Simulation summary

A surface O atom (bonded to 3 Al, and to Zn of the adsorbate; 0.2 Å below the adsorbate-free surface's top heavy atom) beside intact adsorbed ZnEt2 on bare, unpassivated (0001) surface of the α polymorph of Al$_2$O$_3$ (coverage 0.73 × 10¹⁴ cm⁻²) was studied in r2SCAN+rVV10 (remark: at best metastable, as a reacted form is lower), where its shortest O–Al bond length equals 1.77 Å, its longest O–Al bond length equals 1.92 Å and its interatomic distance of the O-Zn bond (substrate to adsorbate) equals 1.95 Å.